Simulation summary

r²SCAN predicts that SnPb3S4 (R-3m, no. 166) has a volume per atom of 26.1 A^3/atom. mBEEF predicts that Cr8C7P (C2, no. 5) (remark: doubtful: it includes the strain energy of another functional's geometry) has a formation energy of 0.54 eV per atom.